compound & space group & case & method & remark & result & measured \\
\hline
GeSi3O8 & Pmmm & +0.75% shear strain between [001] and [100] & DFT (PBEsol) & - & ⟨dNN⟩ 1.785 Å; shortest bond length from O to its first coordination sphere 1.765 Å; distance from O to its farthest first-shell neighbor 1.892 Å & - \\
AuScCl4 & C2/m & - & PET-MAD-S 1.6+D3(BJ) (machine-learned potential) & - & formation energy -1.62 eV atom⁻¹ & - \\
PbHfO3 & I4/m & - & DFT (PBEsol) & doubtful: it includes the strain energy of another functional's geometry & formation energy -2.66 eV atom⁻¹ & - \\
KMgBiH6 & P3m1 & - & r2SCAN+D3(BJ) & - & cell volume per atom 15.3 Å3/atom & - \\
SnSb2Te4 & - & 2D sheet, -1.2% biaxial strain in its plane & HSE06 hybrid DFT & - & theoretical Eg 0.83 eV & - \\
Li12Mn4SO11 & Amm2 & - & B3LYP & not the ground state & theoretical Eg 1.54 eV & - \\
ordered Hg0.5Mg0.5Se & P3m1 & P3m1 order with 12% unlike pairs & DFT (PBE) & - & theoretical Eg 0.00 eV & - \\
Ti3VO6 & R3 & - & MACE-MPA-0 (machine-learned potential) & - & cell volume per atom 10.7 Å3/atom & - \\
Ta2NbWO8 & P2/m & - & PET-OMAD-S (machine-learned potential) & - & energy relative to the C2/m ordering 7.196 meV/atom & - \\
Ta5Nb2Ru7 & P4/mmm & +4.5% biaxial strain in the (001) plane & DFT (PBEsol) & - & a 3.158 Å; cell length c 21.58 Å; crystallographic density Dx 13.87 g/cm^3; ⟨dNN⟩ 2.699 Å; shortest bond length from Ta to its first coordination sphere 2.682 Å; distance from Ta to its farthest first-shell neighbor 3.158 Å & - \\
MnS & P63/mmc & at 10 GPa & DFT-LDA & - & density of electronic states g(E) within roughly 0.2 eV on either side of the Fermi level 0.381 states/eV per atom; maximum spin magnetic moment on a single atom 2.616 μ_B & MnS (α, Fm-3m) at ambient pressure: ordered moment = 5 μB (for Mn, low temperature, neutron diffraction) \\
Ba2SnPbO6 & Fm-3m & +2% biaxial strain in the (001) plane & DFT (PBE) & - & minimum optical phonon frequency ω_min at the Γ point (imaginary modes negative) -142.8 cm^-1 & - \\
SrAl2ZrO6 & I-42m & - & r2SCAN meta-GGA & - & crystallographic density Dx 5.384 g/cm^3; ⟨dNN⟩ 1.979 Å; a 5.203 Å; cell length c 7.494 Å; avg. NN distance at the Zr site (4 neighbors) 2.130 Å & - \\
PbCd5S2Se4 & Cm & +1.5% uniaxial strain along [010], other dimensions held & DFT (PBEsol) & - & strain energy 1.133 meV/atom; stress along the uniaxial loading direction (positive for tension) 1.054 GPa & - \\
PtNiSi2 & P4mm & - & DFT (PBEsol) & - & cell volume per atom 12.9 Å3/atom & - \\
diamond cubic Si & - & - & DFT-LDA & - & VRH shear modulus G 65.84 GPa; Hill-averaged Young's modulus 161.0 GPa; single-crystal elastic constant C11 164.0 GPa; single-crystal elastic constant C12 63.12 GPa; single-crystal elastic constant C44 78.71 GPa & shear modulus = 66.5 GPa, Young's modulus = 179 GPa, C11 = 165.64 GPa (single crystal, 298 K, pure, ultrasonic), C12 = 63.9 GPa (cubic, single crystal, 298 K), C44 = 80 GPa (cubic, single crystal, 298 K, adiabatic) \\
ScInO3 & P63/mmc & on the lattice of ScGaO3 & DFT (PBE) & - & theoretical direct band gap 2.982 eV & - \\
ordered Mg0.5Zn0.5Li3 & P4/mmm & on the lattice of MgAg6Zn & r2SCAN meta-GGA & - & ⟨dNN⟩ 2.798 Å; avg. NN distance at the Li site (12 neighbors) 2.885 Å & - \\
LaCu2Si2 & I4/mmm & +4.5% uniaxial strain along [110], other dimensions held & r2SCAN meta-GGA & doubtful & strain energy 17.56 meV/atom & - \\
Mn2Sb & P4/nmm & +2.25% shear strain between [001] and [110] & revTPSS & not the ground state & net magnetic moment μ 1.78 μB/atom & unstrained Mn2Sb (P4/nmm): saturation moment per atom = 0.633 μB \\
HfSi4C5 & I-4 & - & DFT (PBEsol) & - & single-crystal elastic constant C13 151.8 GPa; single-crystal elastic constant C33 316.5 GPa; single-crystal elastic constant C44 132.8 GPa; Poisson's ratio from the Hill-averaged bulk and shear moduli 0.278; isotropic aggregate VP 8.163 km/s; S-wave velocity of the polycrystalline material 4.529 km/s & - \\
Cd7S6Se & R3m & -1.5% biaxial strain in the (0001) plane & PET-OMAD-S (machine-learned potential) & - & cell volume per atom 24.8 Å3/atom & - \\
tetragonal LaC2 & I4/mmm & - & DFT (PBE) & without LO-TO splitting & highest Γ-point phonon frequency 1646 cm^-1 & - \\
BaPbZr2O6 & Pmm2 & +0.8% uniaxial strain along [001] & DFT (PBEsol) & - & electron band mass 0.68 m_0 & - \\
Au3Zn & Pm-3m & - & DFT-LDA & - & formation energy -0.14 eV atom⁻¹ & - \\
Co3Pt2Ni3 & P4mm & - & EAM (force field) & - & single-crystal elastic constant C44 93.92 GPa & - \\
PbSiP2 & R3m & - & PET-OMAD-S+D3(BJ) (machine-learned potential) & without LO-TO splitting & highest Γ-point phonon frequency 521 cm^-1 & - \\
Mo4Mn9As & P63/mmc & - & DFT (PBE) & - & formation energy 0.35 eV atom⁻¹ & - \\
LaRh2InBi & I4mm & - & PET-OMat-S (machine-learned potential) & - & formation energy -0.44 eV atom⁻¹ & - \\
MgS & P3m1 & -1% biaxial strain in the (0001) plane & r2SCAN meta-GGA & - & static relative permittivity 6.2 & unstrained MgS (rock salt, Fm-3m): static permittivity = 11 \\
TiWO5 & Amm2 & +4.5% uniaxial strain along [001] & DFT (PBEsol) & - & theoretical Eg 0.00 eV & - \\
NbAl2 & Fm-3m & - & r2SCAN meta-GGA & - & cell volume per atom 20.1 Å3/atom & - \\